{"formula": "a free-standing (101) film of 6 cation layers cut from tetragonal (P42/nmc) ZrO2", "case": "indexed on a 3.6 × 3.6 × 5.2 Å cell, bare, doped with 2 Gd for Zr and 1 O vacancy per 45 Å² cell, dopants in the second cation layer", "xc": "r²SCAN+rVV10", "remark": "not checked against measurements", "site-averaged gadolinium effective coordination number": 7.65, "mean gadolinium bond length ⟨d⟩ [Å]": 2.342, "average q_Bader(Gd) [e]": 2.13, "minimum Gd–Gd separation [Å]": 3.62, "shortest Gd–V_O distance [Å]": 4.04, "average change in the vectors between bonded atoms far from any dopant [Å]": 0.03}